Calculated properties

NaAgPbSnCl$_{6}$ (space group R3) / DFT-LDA (remark: doubtful: it includes the strain energy of another functional's geometry) / enthalpy of mixing ΔH$_{mix}$ from the R3 end members Na$_{2}$PbSnCl$_{6}$ and Ag$_{2}$PbSnCl$_{6}$ 3.963 meV per atom